Calculations on a film, in (101) orientation, of PdAuAl4 (parent-cubic {111} orientation, with a thickness of about 14 Å) with PBEsol yield a calculated band gap of 0.0 eV. Calculations on a neutral N_i center in Th3N4 (R-3m) (28-atom supercell, N-rich conditions) with HSE06 (remark: doubtful: it includes the strain energy of another functional's geometry) yield a defect formation energy of 2.4 eV. Calculations on the (100) facet of Li2EuGeS4 (I-42m) (thickness t = 13.0 Å) with HISS (remark: doubtful: it includes the strain energy of another functional's geometry) yield a surface formation energy of 0.5 J/m^2. Calculations on a neutral N interstitial in Ru4Ir (R-3m) (35-atom cell, Ru-rich) with MACE-MPA-0 (machine-learned potential) yield a defect formation energy of 0.9 eV. With r2SCAN+D3(BJ), we obtain for O1-NiO2 (remark: doubtful) a lattice parameter c of 4.394 Å. With r2SCAN+SOC, we obtain for a neutral Zn_Ag center in MgAgZn2 (I-4m2) (supercell size: 32 atoms, reference: pure elements) (remark: doubtful: it includes the strain energy of another functional's geometry) a defect formation energy of 0.3 eV. With r2SCAN, we obtain for a neutral Ta_Cr center in Ta3CrAl2C2 (P3m1) (calculated in a cell of 32 atoms) a density of electronic states g(E) within roughly 0.4 eV on either side of the Fermi level of 0.404 states/eV per atom. Calculations on Na9Li6Mg (R3m) (dopants on nearby sites) with PBEsol yield a density of electronic states g(E) within roughly 0.4 eV on either side of the Fermi level of 0.499 states/eV per atom. Calculations on VNb2TaC4 (R-3m) with r2SCAN yield a cell length a of 3.121 Å and a lattice parameter c of 30.33 Å. With r2SCAN, we obtain for the (100) surface of Co3Al2B2 (Cmmm) (7.3 Å film) a calculated band gap of 0.0 eV. Calculations on TiCo8 (I4/mmm) with SevenNet-0 (machine-learned potential) yield a C44 of 101.7 GPa, a highest zone-center phonon frequency of the computed cell of 246.6 1/cm, a Poisson's ratio (Voigt–Reuss–Hill average) of 0.295, a polycrystalline longitudinal sound velocity of 5.148 km s⁻¹, a transverse wave speed cT in a polycrystalline solid of 2.777 km s⁻¹ and a Debye characteristic temperature from elastic data of 413.7 K. Calculations on Te3SeO8 (Pm) with r2SCAN+D3(BJ) (remark: doubtful: the cell and its end members may not have kept one structure) yield an enthalpy of mixing ΔH_mix from the Pmc21 end members SeO2 and TeO2 of 1.537 meV per atom. Calculations on zinc-blende SnC with HISS yield a calculated band gap of 2.1 eV. Calculations on a neutral H_i center in Ge3Si5 (P-4m2) (32-atom supercell, Ge-rich conditions) with r2SCAN yield a defect formation energy of 1.7 eV. Calculations on a Si_Ni center in L12 Ni3In (substitution level 1/24) with optPBE-vdW (remark: doubtful) yield a total spin moment ms of the cell of 0.014 Bohr magnetons. With r2SCAN+D3(BJ), we obtain for a two-dimensional crystal of HfSn2S2Se4 (C2/m) (2 ML) a cleavage energy Ecl of 0.3 J/m^2.